crystal	symmetry	system	method	C_Q(⁶⁹Ga) [MHz]	spin-up minus spin-down electron count in the atom's Voronoi cell [electrons]
alpha-gallium nitride	-	nearest-neighbor Ca_Ga–Ge_Ga pair, charge +1, spin 1/2, about C1 symmetry, nucleus: Ga with 4 N at 1.92 to 1.96 Å, 1.96 Å from the atom with the most spin, the higher in isotropic coupling's size of 2 such	PBEsol on HSE06 geometries	13.0	-0.002
beta-Ga2O3	C2/m	C on O's site next to Mg on Ga's site, charge 0, spin 1/2, on the O site with 3 Ga at a mean 1.91 Å and the Ga site with 6 O at a mean 2.00 Å, about C1 symmetry, nucleus: Ga with 6 O at 1.89 to 2.09 Å, 4.47 Å from the atom with the most spin	PBEsol on HSE06 geometries	-10.3	0.003